Computed values

According to r²SCAN, a Zn atom (bonded to 4 O; 3.05 Å from the defect) at interstitial H (charge +1; as a hydroxyl; nearest metals Zn at 2.3 Å, In at 2.7 Å, In at 2.7 Å, In at 2.8 Å and Zn at 3.0 Å) in a-InGaZnO4 obtained at a quenching rate of 3 K ps⁻¹ (remark: not checked against measurements; a learned potential made the glass; without the cell's charged background, about 0.2 eV higher per unit of positive charge; with the core hole its sign may differ) has a Zn 1s XPS binding energy shift (initial-state approximation) referenced to the mean of all Zn sites in the defect-free film of 0.29 eV and an initial-state Zn 1s core-level binding energy shift relative to the same atom in the defect-free structure of 0.10 eV.